Computed values

Fe2Cr2O9(111) surface (space group C2/c) | r2SCAN+U+rVV10 | γ_surf: 0.33 J m⁻²
BeAl2SiO6(110) surface (space group P21/c) | r²SCAN | γ_surf: 1.51 J m⁻²
MnFe3N4(110) surface (space group Pmc21) | r²SCAN | γ_surf: 1.52 J m⁻²
HgZr4N3(10-11) surface (space group P63/mmc) | PBEsol | γ_surf: 1.94 J m⁻²
Zn24Se6S17(100) surface (space group Pm) | r²SCAN | γ_surf: 0.50 J m⁻²
AgPaO3 (space group R-3c), (01-12) surface | r²SCAN (remark: may be polar) | γ_surf: 1.04 J m⁻²
In2WN4 (space group R-3), (11-20) surface | r²SCAN | γ_surf: 1.30 J m⁻²
IrSiAs(120) surface (space group Pmn21) | r²SCAN | γ_surf: 1.66 J m⁻²
α-PbO2-type SnO2 (space group Pbcn), (010) surface | r²SCAN | γ_surf: 1.64 J m⁻²
Nb3Te2Br4(010) surface (space group P-1) | r2SCAN+D4 | γ_surf: 0.19 J m⁻²
Rh2ZnIn(211) surface (space group Fm-3m) | r2SCAN+rVV10 | γ_surf: 2.26 J m⁻²
MgS (space group P4), (110) surface | r²SCAN | γ_surf: 0.65 J m⁻²
K4Li3Tl2Ga3F18(110) surface (space group Immm) | r²SCAN | γ_surf: 0.44 J m⁻²
BSCl(0001) surface (space group P3m1) | r2SCAN+rVV10 | γ_surf: 0.15 J m⁻²
Sr7O(AsO4)4(11-26) surface (space group R-3m) | r²SCAN (remark: perhaps lowered by a distortion) | γ_surf: 0.67 J m⁻²
CaScGaO4 (space group Pnma), (100) surface | r²SCAN | γ_surf: 1.29 J m⁻²